Simulation summary

Pt2NiCuAl5 [P3m1, no. 156], (11-20) slab, thickness t = 8.1 Å / DFT (PBEsol) / DOS within ~0.2 eV of EF 0.525 states/eV per atom
Heusler ScCu2In [Fm-3m, no. 225] / DFT (PBE) / DOS within ~0.2 eV of EF 0.361 states/eV per atom / average Fermi velocity 5.981 10⁵ m/s